- Ag<sub>3</sub>Ge<sub>3</sub>Sc<sub>2</sub> (space group Pmmn): r2SCAN meta-GGA ΔE<sub>f</sub> -0.4 eV per atom
- Ag<sub>2</sub>CuO<sub>4</sub>Se (space group Fmmm): r2SCAN+rVV10 ΔE<sub>f</sub> -0.4 eV per atom